Calculated properties

a C dangling bond (backed by three Si) with added OH near the interface of SiO2 on the polar faces of 4H-SiC, 0.9 Å into the 4H-SiC from interface 2, the C face, (000-1), of 4H-SiC against SiO2 by DFT (r2SCAN) (remark: one site in one model; the site was built around H, so may be tight; a lower structure may be missing; not checked against measurements) => binding energy (positive if bound) relative to a free OH radical (charge 0 before and after) 3.24 eV, binding energy (positive if bound) relative to a free OH radical (Fermi level at the VBM of 4H-SiC) 3.24 eV, binding energy (positive if bound) relative to a free OH radical (Fermi level at mid-gap of 4H-SiC) 3.24 eV, binding energy (positive if bound) relative to a free OH radical (Fermi level at the CBM of 4H-SiC) 2.08 eV